orthorhombic Na2B29 (Imm2); DFT (r2SCAN); NN B–B separation 1.59 Å; shortest Na–B bond length 2.49 Å
trigonal Ti10Ge6C (P-31m); DFT (r2SCAN); shortest Ti–C bond length 2.18 Å; shortest Ti–Ge bond length 2.61 Å; NN Ti–Ti separation 2.61 Å
KPb2IO6 (P21/c); DFT (r2SCAN); shortest I–O bond length 1.88 Å; shortest Pb–O bond length 2.39 Å; shortest K–O bond length 2.65 Å
monoclinic Ba4PtSn (C2/c); DFT (r2SCAN); shortest Ba–Pt bond length 3.19 Å; shortest Ba–Sn bond length 3.55 Å
orthorhombic CaMnOSe (Cmc2_1); DFT (r2SCAN); shortest Mn–O bond length 1.95 Å; shortest Ca–O bond length 2.30 Å; shortest Mn–Se bond length 2.58 Å
triclinic BaO6H4 (P1); DFT (r2SCAN); shortest O–H bond length 0.98 Å; NN O–O separation 1.46 Å; shortest Ba–O bond length 2.65 Å
cubic LiAuPo (F-43m); DFT (r2SCAN); shortest Au–Po bond length 2.87 Å; shortest Li–Au bond length 2.87 Å
monoclinic LiFeGe2O6 (C2/c); r2SCAN+U; shortest Ge–O bond length 1.72 Å; shortest Fe–O bond length 1.90 Å; shortest Li–O bond length 2.09 Å
cubic Cs2NaAlCl6 (Fm-3m); r2SCAN+rVV10; shortest Al–Cl bond length 2.34 Å; shortest Na–Cl bond length 2.75 Å; shortest Cs–Cl bond length 3.61 Å
tetragonal CuAgZn (P4/nmm); DFT (r2SCAN); NN Cu–Cu separation 2.49 Å; shortest Cu–Zn bond length 2.51 Å; shortest Ag–Zn bond length 2.73 Å
orthorhombic C11H10N4O (Aea2); r2SCAN+rVV10; shortest H–N bond length 1.03 Å; shortest C–H bond length 1.08 Å; shortest C–O bond length 1.23 Å; shortest C–N bond length 1.34 Å
tetragonal cadmium telluride (I4/m); r2SCAN+rVV10; shortest Cd–Te bond length 2.77 Å
hexagonal LaAuZn (P6_3/mmc); DFT (r2SCAN); shortest Au–Zn bond length 2.67 Å; shortest La–Zn bond length 3.27 Å
tetragonal ScNi2Ir (P4/mmm); DFT (r2SCAN); NN Ni–Ni separation 2.66 Å; shortest Sc–Ir bond length 2.66 Å
orthorhombic Y7Ga3N2 (Cmmm); DFT (r2SCAN); shortest Y–N bond length 2.31 Å; shortest Y–Ga bond length 3.09 Å
orthorhombic RhPt3Sn2 (Pmc2_1); DFT (r2SCAN); shortest Rh–Sn bond length 2.65 Å; shortest Pt–Sn bond length 2.66 Å